DFT results

Mo$_{3}$NbHf$_{2}$N$_{6}$ [P$\bar{6}$2m]
functional: optB88-vdW
density of electronic states g(E) within roughly 0.4 eV on either side of the Fermi level: 0.292 states/eV per atom

MgAuGa [P31m]
functional: DFT (PBEsol)
density of electronic states g(E) within roughly 0.4 eV on either side of the Fermi level: 0.298 states/eV per atom

Ti4C3N [R-3m]
functional: DFT (PBE)
density of electronic states g(E) within roughly 0.4 eV on either side of the Fermi level: 0.217 states/eV per atom

Hf$_{2}$SSe$_{2}$Te, substitutional Nb impurity at the Hf site ($\mathrm{Nb_{Hf}}$) (next to 2 S, 2 Se and 2 Te) in a sheet, 8.33% Nb
functional: DFT (PBEsol)
density of electronic states g(E) within roughly 0.4 eV on either side of the Fermi level: 0.277 states/eV per atom

InHg [R$\bar{3}$m]
functional: DFT-LDA
density of electronic states g(E) within roughly 0.4 eV on either side of the Fermi level: 0.440 states/eV per atom

ordered Hf$_{0.8}$Zr$_{0.2}$N [I4/mmm], substitutional Sn impurity at the Hf site ($\mathrm{Sn_{Hf}}$) (site 2 of 2), 25% Sn
functional: DFT-LDA
density of electronic states g(E) within roughly 0.4 eV on either side of the Fermi level: 0.247 states/eV per atom

filled skutterudite Fe$_{4}$LaP$_{12}$, neutral Fe vacancy ($\mathrm{V_{Fe}}$), 34-atom cell
functional: DFT (PBE)
remark: doubtful: the average over energy may be far from the value at the Fermi level itself, and can even change the other way
density of electronic states g(E) within roughly 0.4 eV on either side of the Fermi level: 0.241 states/eV per atom

AuPtLa$_{2}$ [Amm2]
functional: r2SCAN+rVV10
density of electronic states g(E) within roughly 0.4 eV on either side of the Fermi level: 0.742 states/eV per atom

Ti$_{2}$ZrHfN$_{4}$ [I$\bar{4}$m2], neutral N self-interstitial ($\mathrm{N_{i}}$), 32-atom cell
functional: DFT (PBE)
density of electronic states g(E) within roughly 0.4 eV on either side of the Fermi level: 0.373 states/eV per atom

CoAgGe2 [Pmc21]
functional: LDA (VWN)
density of electronic states g(E) within roughly 0.4 eV on either side of the Fermi level: 0.456 states/eV per atom

MoNbN$_{2}$ [P$\bar{6}$m2], neutral N vacancy ($\mathrm{V_{N}}$), 48-atom cell
functional: DFT (PBEsol)
density of electronic states g(E) within roughly 0.4 eV on either side of the Fermi level: 0.426 states/eV per atom

In [I4/mmm]
functional: r2SCAN meta-GGA
density of electronic states g(E) within roughly 0.4 eV on either side of the Fermi level: 0.410 states/eV per atom

GeSi$_{3}$C$_{3}$Sn [P3m1], substitutional Al impurity at the Si site ($\mathrm{Al_{Si}}$) (next to 1 C), 1 in 12
functional: PBE+D3
density of electronic states g(E) within roughly 0.4 eV on either side of the Fermi level: 0.129 states/eV per atom

MoB [C2/c]
functional: DFT (PBEsol)
density of electronic states g(E) within roughly 0.4 eV on either side of the Fermi level: 0.432 states/eV per atom

LiAl [I41/amd], under -0.75% of biaxial strain in the (001) plane
functional: DFT (PBEsol)
remark: doubtful: the k-mesh, or the interpolation on it, may be too coarse
density of electronic states g(E) within roughly 0.4 eV on either side of the Fermi level: 0.169 states/eV per atom

ZrTiTe4 [P2/m], Al substituting for Ti, 1 in 4
functional: DFT (PBE)
density of electronic states g(E) within roughly 0.4 eV on either side of the Fermi level: 0.408 states/eV per atom

Zr$_{2}$Hf$_{2}$N$_{3}$ [R3m], substitutional Nb impurity at the Hf site ($\mathrm{Nb_{Hf}}$) (6-fold site), 1 in 8
functional: DFT (PBEsol)
remark: doubtful: the average over energy may be far from the value at the Fermi level itself, and can even change the other way
density of electronic states g(E) within roughly 0.4 eV on either side of the Fermi level: 0.418 states/eV per atom

ZnCuS$_{2}$ [P3m1], substitutional Au impurity at the Cu site ($\mathrm{Au_{Cu}}$), under +2% of biaxial strain in the (0001) plane, 1 in 9
functional: DFT (PBE)
density of electronic states g(E) within roughly 0.4 eV on either side of the Fermi level: 0.501 states/eV per atom

W$_{2}$Nb$_{2}$Se$_{5}$Te$_{3}$ [P3m1], substitutional I impurity at the Te site ($\mathrm{I_{Te}}$) (site 1 of 3), 1 in 9
functional: r2SCAN+rVV10
remark: doubtful: the average over energy may be far from the value at the Fermi level itself, and can even change the other way
density of electronic states g(E) within roughly 0.4 eV on either side of the Fermi level: 0.454 states/eV per atom

rock-salt InSe [Fm-3m]
functional: DFT-LDA
density of electronic states g(E) within roughly 0.4 eV on either side of the Fermi level: 0.481 states/eV per atom

W3GeSi5 [Cm]
functional: DFT (PBEsol)
density of electronic states g(E) within roughly 0.4 eV on either side of the Fermi level: 0.152 states/eV per atom

Ni$_{3}$Co$_{2}$Si$_{10}$ [C2/m], neutral Co vacancy ($\mathrm{V_{Co}}$), 45-atom cell
functional: r2SCAN meta-GGA
density of electronic states g(E) within roughly 0.4 eV on either side of the Fermi level: 0.202 states/eV per atom

CuLaSrO$_{4}$ [I4mm]
functional: DFT (PBEsol)
density of electronic states g(E) within roughly 0.4 eV on either side of the Fermi level: 0.250 states/eV per atom

Ni$_{3}$Co$_{3}$FeMn [P4mm]
functional: DFT-LDA
density of electronic states g(E) within roughly 0.4 eV on either side of the Fermi level: 1.372 states/eV per atom
spin polarisation in the vicinity of the Fermi level: -9.69 %
largest local spin magnetic moment μ$_{spin}$: 2.603 Bohr magnetons

Ta2NbCN2 [Amm2], Zr substituting for Ta, 25% Zr
functional: DFT (PBEsol)
density of electronic states g(E) within roughly 0.4 eV on either side of the Fermi level: 0.335 states/eV per atom

V2AlC MAX phase [P63/mmc], Hg substituting for Al, 1 in 8
functional: SCAN
density of electronic states g(E) within roughly 0.4 eV on either side of the Fermi level: 0.569 states/eV per atom

ordered TaSi$_{0.5}$Ge$_{0.5}$ [Pmm2], neutral Ta vacancy ($\mathrm{V_{Ta}}$) (next to 4 Ge, 2 Si and 6 Ta), 32-atom cell
functional: r2SCAN meta-GGA
density of electronic states g(E) within roughly 0.4 eV on either side of the Fermi level: 0.467 states/eV per atom

MoW$_{2}$Ge$_{2}$Si$_{4}$ [Fmm2], substitutional Ti impurity at the W site ($\mathrm{Ti_{W}}$) (next to 2 Ge and 8 Si), 1 in 6
functional: DFT (PBEsol)
density of electronic states g(E) within roughly 0.4 eV on either side of the Fermi level: 0.245 states/eV per atom

FePtNi [Cm], neutral C interstitial, 36-atom cell
functional: r2SCAN meta-GGA
density of electronic states g(E) within roughly 0.4 eV on either side of the Fermi level: 0.737 states/eV per atom
spin polarisation in the vicinity of the Fermi level: -56.68 %
net spin magnetization integrated over the cell: 48.95 Bohr magnetons
largest local spin magnetic moment μ$_{spin}$: 3.263 Bohr magnetons

TiOTe [P3m1], Bi substituting for Ti, 1 in 9
functional: DFT (PBEsol)
remark: doubtful
density of electronic states g(E) within roughly 0.4 eV on either side of the Fermi level: 0.445 states/eV per atom

TiPtSe3Te, As substituting for Te in a sheet, 1 in 6
functional: DFT (PBE)
density of electronic states g(E) within roughly 0.4 eV on either side of the Fermi level: 0.216 states/eV per atom

TiHf$_{2}$C$_{3}$ [P$\bar{3}$m1]
functional: LAK
density of electronic states g(E) within roughly 0.4 eV on either side of the Fermi level: 0.118 states/eV per atom